First-principles data

Task: estimate the r2SCAN+rVV10 result for CaCd2ZnSe4 [I-4].
Answer: net magnetic moment μ 0.00 μ_B/atom

Q: What does r2SCAN give for Ag3In3Mg [No. 160]?
A: The net magnetic moment μ is 0.00 μ_B/atom.